First-principles data

formula & system & method & remark & result \\
\hline
bare W(110) & reaction [C2H5O]* + Hf(OtBu)4 → OtBu* + [C2H5O]Hf(OtBu)3 (Hf(OtBu)4 = tetrakis(tert-butoxo)hafnium) at a full inhibitor layer of ethanol (bound by EtOH → C2H5O* + ½ H2; 6.7 per nm²), less one molecule per cell,, 1.48 nm² cell, gas at 10 Pa & transition-state theory on r2SCAN+rVV10 & not checked against measurements; from a constrained structure, not a true saddle; the final products' energy is unknown; the reference layer relaxed to a lower form; with estimated vibrations & log10 of the site-normalized net reaction rate in s⁻¹ at 150 °C, with competing channels neglected -53.6; log10 of the site-normalized net reaction rate in s⁻¹ at 250 °C, with competing channels neglected -44.8; log10 of the site-normalized net reaction rate in s⁻¹ at 350 °C, with competing channels neglected -38.7 \\
clean TiN(100) & reaction BuCCH → C6H9* + H* (by C-H scission, with the H going to the surface's N; BuCCH = 1-hexyne), at a gas pressure of 10 Pa, in a 1.16 nm² simulation cell & transition-state theory on optB88-vdW//r2SCAN+rVV10 & r2SCAN+rVV10 missed its lab check on sticking probabilities; the product can fall back, so it assumes a further step that takes 1 s; with estimated vibrations & log10 of the site-normalized net reaction rate in s⁻¹ at 150 °C, with competing channels neglected -11.2; log10 of the site-normalized net reaction rate in s⁻¹ at 250 °C, with competing channels neglected -11.7; log10 of the site-normalized net reaction rate in s⁻¹ at 350 °C, with competing channels neglected -12.0; log10 of the site-normalized net reaction rate in s⁻¹ at 450 °C, with competing channels neglected -12.2 \\
dried amorphous SiO$_{2}$ surface exposing strained Si sites (free OH density 1.4 nm⁻²) & reaction O-H* + AsH3 → O-AsH2* + H2, at a gas pressure of 10 Pa, in a 1.45 nm² simulation cell & transition-state theory on ωB97M-V//r2SCAN+rVV10 & r2SCAN+rVV10 missed its lab check on sticking probabilities; one patch of a glass that a learned potential made; the slab has a lower form; with estimated vibrations & log10 of the site-normalized net reaction rate in s⁻¹ at 150 °C, with competing channels neglected -26.0; log10 of the site-normalized net reaction rate in s⁻¹ at 250 °C, with competing channels neglected -20.8; log10 of the site-normalized net reaction rate in s⁻¹ at 350 °C, with competing channels neglected -17.2; log10 of the site-normalized net reaction rate in s⁻¹ at 450 °C, with competing channels neglected -14.6 \\
bare tetragonal W2N(001), of the β-Mo2N type & reaction SiMe3(NMe2) → C5H14NSi* + H* (by C-H scission, on the surface's metal atoms; SiMe3(NMe2) = (dimethylamino)trimethylsilane), at a gas pressure of 10 Pa, in a 1.46 nm² simulation cell & transition-state theory on optB88-vdW//r2SCAN+rVV10 & r2SCAN+rVV10 missed its lab check on sticking probabilities; a structure isn't fully relaxed; its electronic state is in doubt; the slab has a lower form & log10 of the site-normalized net reaction rate in s⁻¹ at 150 °C, with competing channels neglected 4.4; log10 of the site-normalized net reaction rate in s⁻¹ at 250 °C, with competing channels neglected 4.3; log10 of the site-normalized net reaction rate in s⁻¹ at 350 °C, with competing channels neglected 4.0; log10 of the site-normalized net reaction rate in s⁻¹ at 450 °C, with competing channels neglected 3.2 \\
clean Ru(0001) & reaction Ru(dmpd)2 → C14H21Ru* + H* (by C-H scission; Ru(dmpd)2 = bis(2,4-dimethylpentadienyl)ruthenium) at a full inhibitor layer of (dimethylamino)trimethylsilane (bound by SiMe3(NMe2) → SiC5H14N* + ½ H2; 1.9 per nm²), less one molecule per cell,, at a gas pressure of 10 Pa, in a 1.57 nm² simulation cell & transition-state theory on rev-vdW-DF2//r2SCAN+rVV10 & not checked against measurements; the inhibitors move aside, over an unknown barrier; with estimated vibrations & log10 of the site-normalized net reaction rate in s⁻¹ at 150 °C, with competing channels neglected 4.2; log10 of the site-normalized net reaction rate in s⁻¹ at 250 °C, with competing channels neglected 4.1; log10 of the site-normalized net reaction rate in s⁻¹ at 350 °C, with competing channels neglected 4.1 \\
clean Mo(110) & reaction BuSH → C4H9S* + H* (by C-H scission; BuSH = butanethiol), at a gas pressure of 10 Pa, in a 1.12 nm² simulation cell & transition-state theory on r2SCAN+rVV10 & this method missed its lab check on sticking probabilities; assumes that the H is carried off; with estimated vibrations & log10 of the site-normalized net reaction rate in s⁻¹ at 150 °C, with competing channels neglected 4.4; log10 of the site-normalized net reaction rate in s⁻¹ at 250 °C, with competing channels neglected 4.4; log10 of the site-normalized net reaction rate in s⁻¹ at 350 °C, with competing channels neglected 4.3; log10 of the site-normalized net reaction rate in s⁻¹ at 450 °C, with competing channels neglected 4.3 \\
amorphous Al2O3 with 7.2 OH per nm² & reaction HfCp(OMe)3 → Hf(C5H5)(OMe)2* + OMe* (HfCp(OMe)3 = (cyclopentadienyl)trimethoxohafnium), 1.11 nm² cell, gas at 10 Pa & transition-state theory on r2SCAN+rVV10 & this method missed its lab check on sticking probabilities; a lower path may exist; crowded by its periodic images; one patch of a glass that a learned potential made; the product can fall back, so it assumes a further step that takes 1 s; the slab has a lower form; with estimated vibrations & log10 of the site-normalized net reaction rate in s⁻¹ at 150 °C, with competing channels neglected -3.1; log10 of the site-normalized net reaction rate in s⁻¹ at 250 °C, with competing channels neglected -3.0; log10 of the site-normalized net reaction rate in s⁻¹ at 350 °C, with competing channels neglected -5.4; log10 of the site-normalized net reaction rate in s⁻¹ at 450 °C, with competing channels neglected -7.2 \\
bare Cu(111) & reaction [C5H3N]H* + RuO4 → [C5H3N]ORuO2(OH)* at a full inhibitor layer of pyridine (bound by pyridine → C5H4N* + ½ H2; 4.7 per nm²), 1.48 nm² cell, gas at 10 Pa & transition-state theory on rev-vdW-DF2//r2SCAN+rVV10 & not checked against measurements; with estimated vibrations & log10 of the site-normalized net reaction rate in s⁻¹ at 150 °C, with competing channels neglected 0.6; log10 of the site-normalized net reaction rate in s⁻¹ at 250 °C, with competing channels neglected 2.6; log10 of the site-normalized net reaction rate in s⁻¹ at 350 °C, with competing channels neglected 2.2 \\
amorphous Si$_{3}$N$_{4}$ bearing 4.3 fluorine atoms and 4.3 NH groups per square nanometer & reaction HfCp(NMe2)3 → Hf(C5H5)(NMe2)2* + NMe2* (opening one of the surface's Si-N bonds; HfCp(NMe2)3 = (cyclopentadienyl)tris(dimethylamido)hafnium), at a gas pressure of 10 Pa, in a 1.16 nm² simulation cell & transition-state theory on HSE06-D3(BJ)//r2SCAN+rVV10 & r2SCAN+rVV10 missed its lab check on sticking probabilities; a higher saddle may lie on the way; crowded by its periodic images; its edge-sharing tetrahedra may be unusually reactive; one patch of a glass that a learned potential made; the adsorbed molecule has a nearly broken bond; the product can fall back, so it assumes a further step that takes 1 s; the saddle covers only part of the step; the slab has a lower form; with estimated vibrations & log10 of the site-normalized net reaction rate in s⁻¹ at 150 °C, with competing channels neglected -5.6; log10 of the site-normalized net reaction rate in s⁻¹ at 250 °C, with competing channels neglected -8.2; log10 of the site-normalized net reaction rate in s⁻¹ at 350 °C, with competing channels neglected -9.9; log10 of the site-normalized net reaction rate in s⁻¹ at 450 °C, with competing channels neglected -11.2 \\
amorphous HfO$_{2}$ with 6.7 OH per 100 Å² of surface & reaction O-H* + Ru(tmm)(CO)3 → O-Ru(CO)3(tmm·H)* (Ru(tmm)(CO)3 = tricarbonyl(trimethylenemethane)ruthenium) at a full inhibitor layer of 3-hexyne (bound by hexyne + H* → C6H11*; 2.5 per nm²), at a gas pressure of 10 Pa, in a 1.19 nm² simulation cell & transition-state theory on r2SCAN+rVV10 & not checked against measurements; one patch of a glass that a learned potential made; the product can fall back, so it assumes a further step that takes 1 s; with estimated vibrations & log10 of the site-normalized net reaction rate in s⁻¹ at 150 °C, with competing channels neglected -26.5; log10 of the site-normalized net reaction rate in s⁻¹ at 250 °C, with competing channels neglected -22.6; log10 of the site-normalized net reaction rate in s⁻¹ at 350 °C, with competing channels neglected -21.3 \\
AlN(0001), with NH2 on three in four of the top Al atoms and NH3 on the rest, carrying the product of N-H* + Mo(NtBu)2(NMe2)2 → N-Mo(NtBu)2(NMe2)* + HNMe2 & reaction Mo(NtBu)2(NMe2)* + H2 → MoH(NtBu)(NHtBu)(NMe2)*, at a gas pressure of 10 Pa, in a 1.00 nm² simulation cell & transition-state theory on ωB97M-V//r2SCAN+rVV10 & not checked against measurements; the polar slab has an unscreened field; the precursor's own reaction is doubtful; the product can fall back, so it assumes a further step that takes 1 s; with estimated vibrations & log10 of the site-normalized net reaction rate in s⁻¹ at 150 °C, with competing channels neglected -21.8; log10 of the site-normalized net reaction rate in s⁻¹ at 250 °C, with competing channels neglected -18.0; log10 of the site-normalized net reaction rate in s⁻¹ at 350 °C, with competing channels neglected -17.0; log10 of the site-normalized net reaction rate in s⁻¹ at 450 °C, with competing channels neglected -16.2 \\
clean Pt(111) & reaction Ru(PhEt)(Et-chd) → Ru(Et-chd)* + PhEt* (Ru(PhEt)(Et-chd) = (1-ethyl-1,4-cyclohexadiene)(ethylbenzene)ruthenium), at a gas pressure of 10 Pa, in a 1.07 nm² simulation cell & transition-state theory on r2SCAN+rVV10 & this method missed its lab check on sticking probabilities; a higher saddle may lie on the way; an upper limit; crowded by its periodic images; its electronic state is in doubt; no saddle was found; the adsorbed molecule has a nearly broken bond & log10 of the site-normalized net reaction rate in s⁻¹ at 150 °C, with competing channels neglected 4.2; log10 of the site-normalized net reaction rate in s⁻¹ at 250 °C, with competing channels neglected 4.1; log10 of the site-normalized net reaction rate in s⁻¹ at 350 °C, with competing channels neglected 4.1; log10 of the site-normalized net reaction rate in s⁻¹ at 450 °C, with competing channels neglected 4.0 \\
Si(100)-(2×1) with two H per dimer, one on each dimer atom & reaction Si-H* + MoOF4 → Si-(MoOF4·H)*, at a gas pressure of 10 Pa, in a 1.18 nm² simulation cell & transition-state theory on rev-vdW-DF2//r2SCAN+rVV10 & this method missed its lab check on sticking probabilities; an electron probably moves on adsorption; the product can fall back, so it assumes a further step that takes 1 s; with estimated vibrations & log10 of the site-normalized net reaction rate in s⁻¹ at 150 °C, with competing channels neglected -13.5; log10 of the site-normalized net reaction rate in s⁻¹ at 250 °C, with competing channels neglected -13.3; log10 of the site-normalized net reaction rate in s⁻¹ at 350 °C, with competing channels neglected -13.2; log10 of the site-normalized net reaction rate in s⁻¹ at 450 °C, with competing channels neglected -13.1 \\
hydroxylated ($\bar{1}$11) surface of monoclinic ZrO$_{2}$, with 4.5 bridging OH groups per nm² & reaction O-H* + HfCl4 → O-HfCl3* + HCl at a full inhibitor layer of butanethiol (bound by BuSH + OH* → C4H9S* + H2O; 3.0 per nm²), at a gas pressure of 10 Pa, in a 1.33 nm² simulation cell & transition-state theory on HSE06-D3(BJ)//r2SCAN+rVV10 & not checked against measurements; from a constrained structure, not a true saddle; the products lie above the transition state; with estimated vibrations & log10 of the site-normalized net reaction rate in s⁻¹ at 150 °C, with competing channels neglected -1.2; log10 of the site-normalized net reaction rate in s⁻¹ at 250 °C, with competing channels neglected 1.9; log10 of the site-normalized net reaction rate in s⁻¹ at 350 °C, with competing channels neglected 3.6 \\
4H-SiC(0001), with one OH on each top Si atom & reaction Ru(tmm)(CO)3 → Ru(tmm)(CO)2* + CO (Ru(tmm)(CO)3 = tricarbonyl(trimethylenemethane)ruthenium), 0.98 nm² cell, gas at 10 Pa & transition-state theory on r2SCAN+rVV10 & this method missed its lab check on sticking probabilities; a higher saddle may lie on the way; on the hexagonally stacked one of this polytype's two terraces & log10 of the site-normalized net reaction rate in s⁻¹ at 150 °C, with competing channels neglected -16.9; log10 of the site-normalized net reaction rate in s⁻¹ at 250 °C, with competing channels neglected -13.7; log10 of the site-normalized net reaction rate in s⁻¹ at 350 °C, with competing channels neglected -11.4; log10 of the site-normalized net reaction rate in s⁻¹ at 450 °C, with competing channels neglected -9.8 \\
clean (001) surface of C54-type TiSi$_{2}$ & reaction EtOH → C2H5O* + H* (by C-H scission, with further changes of bonds; EtOH = ethanol), at a gas pressure of 10 Pa, in a 1.57 nm² simulation cell & transition-state theory on r2SCAN+rVV10 & this method missed its lab check on sticking probabilities; assumes that the H is carried off; other bonds change too; the slab has a lower form; with estimated vibrations & log10 of the site-normalized net reaction rate in s⁻¹ at 150 °C, with competing channels neglected -1.0; log10 of the site-normalized net reaction rate in s⁻¹ at 250 °C, with competing channels neglected 0.8; log10 of the site-normalized net reaction rate in s⁻¹ at 350 °C, with competing channels neglected 0.9; log10 of the site-normalized net reaction rate in s⁻¹ at 450 °C, with competing channels neglected 0.9 \\